Calculated properties

| Formula | Symmetry | System | Functional | Result |
|---|---|---|---|---|
| orthorhombic GaNS2Cl6 | Imm2, #44 | - | the Bethe-Salpeter equation (on r²SCAN's bands) | BSE binding energy of the lowest singlet exciton 1.169 eV; energy of the first bright exciton relative to the lowest singlet exciton 0.000 meV; total oscillator strength of the first bright excitonic transition 1.35 per nm³; oscillator strength f of the lowest-energy bright exciton, maximized over light polarization 4.0 per nm³; singlet-triplet splitting of the lowest excitons 1519.0 meV |
| pyrophyllite-1Tc (AlSi2O5(OH)) | - | gap: G0W0 | the Bethe-Salpeter equation (on r²SCAN's bands) | BSE binding energy of the lowest singlet exciton 1.055 eV; energy of the first bright exciton relative to the lowest singlet exciton 0.000 meV; energy of the first non-dark singlet exciton relative to the lowest singlet 0.000 meV; total oscillator strength of the first bright excitonic transition 0.52 per nm³; oscillator strength f of the lowest-energy bright exciton, maximized over light polarization 1.6 per nm³; exciton singlet–triplet splitting 272.7 meV |